DFT results

Within r2SCAN on HSE06 geometries, the complex formed by Hf-site Y and the H interstitial (Y<sub>Hf</sub>–H<sub>i</sub>) in tetragonal HfSiO<sub>4</sub> [I4<sub>1</sub>/amd] (charge -1, spin 1/2, about C1 symmetry, nucleus: O with 1 Si at 1.62 Å, 1 Hf at 2.14 Å and 1 Y at 2.25 Å, 1.99 Å from the atom with the most spin) (remark: this charge is never the stable one) is found to have a quadrupole coupling eQVzz/h of ¹⁷O of -2.73 MHz and a net spin on the atom (in its Voronoi cell) of 0.072 electrons.